| Formula | Symmetry | System | Functional | Remark | Ionization energy [eV] |
|---|---|---|---|---|---|
| magnesium gallium vanadium oxide (MgGa₂V₃O₈) | C2/m | (110) surface, terminated by Ga over 4 O, from the bulk band edges | HSE06 | - | 5.5 |
| MnSO₃·3H₂O | P2₁/c | (001) surface, terminated by a half layer of H over a half layer of H and O, from the bulk band edges | r2SCAN+U+rVV10 | - | 5.6 |
| KAsF₆ | R3̄m | (112̄0) surface, terminated by 2 F over KAsF₂, from the bulk band edges | r²SCAN | - | 10.0 |
| ZnSbAsO₆ | P3̄1c | (101̄2) surface, terminated by 2 O over O, from the bulk band edges | r²SCAN | - | 8.4 |
| strontium aluminum antimonide (Sr₃AlSb₃) | Cmce | (201) surface, terminated by Sr over Sb, Sr, Sb, Al, Sr, Sb and Sr, from the bulk band edges | r2SCAN+rVV10 | - | 3.6 |
| AgPtTeO₆ | C2/c | (112) surface, terminated by 2 O over 2 O and PtTe, from the bulk band edges | HSE06 | - | 7.4 |
| strontium zinc nitride (SrZn₂N₂) | P3̄m1 | (101̄1) surface, terminated by Zn over N, from the bulk band edges | HSE06 | - | 3.4 |
| silver gallium aluminum sulfide (Ag₂GaAlS₄) | I4̄ | (101) surface, terminated by S over Al, from the bulk band edges | HSE06 | - | 6.8 |
| SnP₂N₄ | Cmm2 | (110) surface, terminated by a half layer of Sn₂N₄ over 2 N, from the bulk band edges | r²SCAN | - | 6.5 |
| potassium zinc arsenide (KZnAs) | P6₃/mmc | (0001) surface, terminated by a half layer of K over ZnAs, from the bulk band edges | HSE06 | The ionisation energy lies outside the usual range, so it may be wrong | 1.2 |
| La₅Si₃O₁₃ | P6₃/m | (101̄0) surface, terminated by a half layer of O over La, from the bulk band edges | HSE06 | - | 2.0 |
| MnSb₂O₄ | P4₂/mbc | (100) surface, terminated by SbO₂ over Sb, from the bulk band edges | HSE06 | - | 6.5 |